Compound; Symmetry; System; Method; Result
CoIrRuTa; Pmmm; at a pressure of 7.5 GPa; DFT (PBE); "near-Fermi-level density of states (DOS, window half-width ≈ 0.2 eV) 0.832 states/eV per atom; Fermi-surface average of v_F 3.982 10⁵ m/s"
ordered Cd0.5Hg0.5S; Cm; -; AM05; electron band mass 0.06 m₀